Simulation summary

| formula | space group | case | functional | remark | result |
|---|---|---|---|---|---|
| reaction ScCp2Cl* → ScCp2* + Cl* on Al/Sc-terminated Al3Sc(111) precovered with 3.4 CH3CH(CH2)CH3 per nm² | - | periodic surface cell of 2.03 square nanometres | optB88-vdW//rev-vdW-DF2 | the same calculation in rev-vdW-DF2 missed its lab check on clean surfaces' barriers; the barrier may be too high, as the path starts above the reactants' lowest state; it binds differently on the clean surface | energy of the transition state less that on the clean surface, both relative to the gas 1.93 eV |
| a bilayer of GaSe-type Ga2SSe (S-Ga-Ga-Se from the bottom) on SnS2 sliding from AbC AbbA to AbC BccB stacking | - | sites lettered from the bottom, anions in capitals, strained to a common lattice | rev-vdW-DF2 | not checked against measurements | lattice constant 3.685 Å; change in the electrostatic potential step (vacuum above minus below) 4.3 mV; switchable 2D polarization (half the magnitude of the change in the vertical dipole per area) 0.019 pC/m |
| amorphous In-Ga oxide (In:Ga = 1:5) | - | O atom (bonded to 1 In and 2 Ga; 2.62 Å from the defect) at interstitial H (charge +1; as a hydroxyl; nearest metals Ga at 2.4 Å, Ga at 2.5 Å, In at 2.5 Å, Ga at 2.7 Å and Ga at 3.3 Å) | DFT (r2SCAN) | not checked against measurements; a learned potential made the glass; without the cell's charged background, about 0.2 eV higher per unit of positive charge; with the core hole its sign may differ | initial-state O 1s binding-energy shift (relative to its element's mean in the defect-free film) 0.32 eV; initial-state O 1s binding-energy shift (relative to the same atom without the defect) 0.16 eV |
| bare tetragonal SrTiO3(001), SrO-ended | - | ordered monolayer of the alcohol C8H18O (R-OH → RO* + H*, R = octyl, H* on a surface anion), Γ = 3.3 molecules nm⁻², 1/cell | optB88-vdW on rev-vdW-DF2 geometries | this kind of calculation missed its lab check; such changes were mostly too negative | change in work function on coating (the step in the vacuum level, with no band bending) 1.36 eV |
| chlorinated rutile TiO2(110), with 2.6 terminal Cl and 2.6 bridging Cl per nm² | - | O atom (bonded to C, and to Ti of the surface) of intact adsorbed HCOOH, coverage = 0.87/nm2 | PBEsol ΔSCF on r²SCAN+rVV10 geometries | its lab check passed, but had no case like this | core-level O 1s binding energy (from the vacuum level of the adsorbate-free surface, calibrated to one measured line) 538.67 eV; core-level O 1s binding-energy shift (relative to the substrate's own line) 2.14 eV |
| molybdenite (molybdenum disulphide) | P63/mmc | Ti substituting for Mo neighboring Se substituting for S, 2H polytype, at the measured lattice, charge -2, atom: Ti with 5 S at 2.40 Å and 1 Se at 2.52 Å, part of the defect | DFT (r2SCAN) | - | Bader charge of Ti (ground state) 1.57 e |
| α-quartz SiO2(10-10) with 7.6 vicinal silanols per nm² | - | etch step (*O)Si(OH)3 + H2O(g) + H2O(g) → *OH + H2O(g) + Si(OH)4(g) (H2O breaking the last Si-O back bond, with a second H2O as the proton's relay; once the site has reacted with 2 H2O), lateral cell size: 1.31 nm² | r²SCAN+rVV10 | not checked against measurements; other bonds change too | reaction energy (from the separated reactants to the separated products) 0.96 eV; reaction energy (from the separated reactants to the adsorbed products, before desorption) -0.97 eV |
| ethylcyclopentadienyl elimination from surface-bound Al(CH3CH(CH2)CH3)2(EtCp) to Al(CH3CH(CH2)CH3)2* + EtCp* on the Al/Ru-terminated (110) surface of RuAl | - | - | RPBE//rev-vdW-DF2 | - | energy of the transition state relative to the gas-phase reactant -0.40 eV |
| AlN(10-10) with 1 ML OH atop surface Al and 1 ML H atop surface N (one per site) | - | band of the bend of OH bonded to Al and Hf (the lower in wavenumber of 2 such; one mode per cell) at the reacting site after the step O-H* + HfCl4 → O-HfCl3* + HCl, slab model with a cell area of 0.9 nm² | rev-vdW-DF2 | the product may have lower forms; less sure, as it couples to atoms that were held | harmonic wavenumber 655 cm-1 |
| monoclinic hafnia | - | Lu substituting for Hf neighboring F substituting for O, charge +1, spin 1/2, on the O site with 3 Hf at a mean 2.08 Å, about C1 symmetry, nucleus: Hf with 7 O at 2.04 to 2.24 Å, 2.15 Å from the atom with the most spin | hybrid DFT (HSE06) | the isotropic part lacks core polarization | principal ¹⁷⁷Hf hyperfine value (smallest in size) -15.8 MHz; principal ¹⁷⁷Hf hyperfine value (middle in size) -16.6 MHz; principal ¹⁷⁷Hf hyperfine value (largest in size) -18.4 MHz |
| gallium(III) arsenide (GaAs) | - | interstitial H atom neighboring B substituting for Ga, charge 0, spin 1/2, about C3v symmetry, nucleus: H with 1 B at 1.23 Å, part of the defect, 2.02 Å from the atom with the most spin | DD-PBE0 on HSE06 geometries | - | isotropic ¹H hyperfine coupling a 47.9 MHz; axial ¹H hyperfine coupling b (A∥ = a + 2b) 19.8 MHz; net spin on the atom (in its Voronoi cell) 0.120 electrons |
| chlorine interstitial defect in amorphous In-Ga-Zn oxide of metal composition In:Ga:Zn = 10:1:1 | - | averaged across sites | DD-PBE0 + transition-state theory with r²SCAN prefactors | a learned potential made the glass; not checked against measurements; a lower hop is often missed; one hop doesn't show how mobile it is | log10 of the lowest-barrier hop's rate per second (charge -1, Cl moves to another place, at 100 °C) -12.1; log10 of the lowest-barrier hop's rate per second (charge -1, Cl moves to another place, at 250 °C) -4.8; log10 of the lowest-barrier hop's rate per second (charge -1, Cl moves to another place, at 400 °C) -0.7 |
| clean Ge(100)-p(2×2) buckled-dimer surface after addition of 1.6 Br atoms per nm² | - | recoil ejection of GeBr from the surface, single trajectory, recoil energy 6.775 eV, whole GeBr group kicked along the outward surface normal, 3 Ge–Ge bonds to the surface, group's Ge atom 2.18 Å below the topmost atom, 1.28 nm² cell, 0 K | r²SCAN molecular dynamics | - | greatest force pulling the GeBr back 3.28 eV/Å; rise of the GeBr at the greatest force 0.920 Å; angle of its flight from the normal (as the GeBr comes clear) 37 degrees; kinetic energy of its lateral motion (as the GeBr comes clear) 0.15 eV; kinetic energy of its rotation and vibration (as the GeBr comes clear) 0.27 eV; kinetic energy of the slab (as the GeBr comes clear) 0.72 eV |
| CH3N(CH2)CH2* → CH3NCH2* + CH2* on the Al/Cu-terminated θ-CuAl2(101) surface | - | - | RPBE//rev-vdW-DF2 | not checked against measurements | reaction energy (each species adsorbed separately) -0.23 eV |
| insertion SiH2I2(g) + SiF2(g) → SiHF2SiHI2(g) | - | - | ωB97X-D3(BJ) | - | Si-H distance (broken bond, in the product) 3.19 Å; Si-H Mayer bond order (broken bond, in the product) 0.00; Si-Si distance (new bond in the product) 2.32 Å; Si-Si Mayer bond order (new bond in the product) 0.90; Si-H distance (new bond in the product) 1.48 Å; Si-H Mayer bond order (new bond in the product) 0.94 |
| bare β-Ga2O3(010) | - | surface O atom (bonded to 2 Ga, and to Si of the adsorbate; 0.1 Å above the adsorbate-free surface's top heavy atom) beside reacted SiCl4 (split into Cl2Si (on O) and 2 × Cl (on Ga)), coverage 0.73 per nm² | HSE06 ΔSCF on r²SCAN+rVV10 geometries | its lab check passed, but had no case like this; the surface is metastable, as it has a lower form; other products may be lower | core-level O 1s binding energy (from the vacuum level of the adsorbate-free surface, calibrated to one measured line) 537.94 eV; core-level O 1s binding-energy shift (relative to the substrate's own line) 1.65 eV |